{"formula": "Si on Al's site near the interface of amorphous Al2O3 on amorphous SiO2", "case": "0.1 Å into the amorphous Al2O3 from interface 2, at a site bonded to 4 O", "xc": "HSE", "remark": "one site in one model; shallow levels aren't counted; includes a wider rearrangement of the stack", "preferred charge state for a Fermi level at the valence band top of amorphous Al₂O₃ [e]": 1, "stable charge state with the Fermi level at the conduction band minimum of a-Al₂O₃ [e]": -1}